Simulation summary

Task: estimate the rigid-ion Morse (force field) result for SnSiO4 in Pc (-2% biaxial strain in the (001) plane) (remark: doubtful: it relaxed to a cell whose proportions differ from the given one's by over 8%).
Answer: strain energy Es 9.467 meV per atom and ⟨σ∥⟩ (tension positive) -4.171 GPa

Task: estimate the PET-OMAD-S (machine-learned potential) result for ScNi6AsP3 in P-6m2 (+2.4% uniaxial strain along [0001], other dimensions held).
Answer: strain energy Es 5.569 meV per atom and uniaxial stress σ (positive in tension) 5.978 GPa